Calculated properties

4H-SiC (P63mc), O on C's site next to a vacancy of Si, 4H polytype, charge 0, spin 1, on the hexagonal site of C and the quasi-cubic site of Si, about Cs symmetry, nucleus: Si with 4 C at 1.84 to 1.90 Å, 1.84 Å from the atom with the most spin, mean of 2 alike
functional: DD-PBE0 on HSE06 geometries
remark: the isotropic part lacks core polarization
isotropic ²⁹Si hyperfine coupling a: 10.7 MHz
axial ²⁹Si hyperfine coupling b (A∥ = a + 2b): -0.76 MHz

a-SiO2 surface, OH coverage 4.1 nm⁻², reaction O-H* + SiMe3(NMe2) → O-SiMe2(NMe2)* + CH4 (first ligand exchange), 1.45 nm² cell
functional: ωB97M-V//r2SCAN+rVV10 with a CCSD(T) cluster correction
remark: not checked against measurements; one patch of a glass that a learned potential made
adsorption energy before reaction (negative if bound): -1.09 eV
reaction energy (from the separated reactants to the separated products): -1.92 eV
reaction energy (from the separated reactants to the adsorbed products, before desorption): -2.14 eV
desorption energy of the gaseous product: 0.23 eV